## thermal Rh ALD on Rh(211) with (ethylcyclopentadienyl)(1,5-cyclooctadiene)rhodium(I) as the precursor and N2H4 as the co-reactant, doses: 10 Pa for 2 s then 100 Pa for 10 s, with 5 s purges, cod: 1,5-cyclooctadiene
a mean-field microkinetic model on r²SCAN+rVV10//rev-vdW-DF2 (worse than guessing on published processes) results
remark: this model missed its lab check; every site acts as a step edge in the model; the precursor already loosens a ligand as it lands; the model has no sink for the precursor's carbon, so any that stays limits growth; the slab's lower magnetic state isn't used; self-limited growth
net Rh growth per cycle (400 °C): 1.1 atoms/nm²